Simulation summary

Formula; Case; Theory; Remark; Zn 2p3/2 core-level shift with respect to the substrate line [eV]
pristine surface of amorphous InGaZnO₄; "surface Zn atom (bonded to 4 O; 1.7 Å below the adsorbate-free surface's top heavy atom) beside reacted ZnEt2 (split into C2H5Zn (on O) and C2H5 (on In)), adsorbed at an areal density of 0.86/nm²"; HSE06 ΔSCF on r²SCAN+rVV10 geometries; "its lab check passed, but had no case like this; one small patch, and a learned potential made the glass; other products may be lower"; 0.35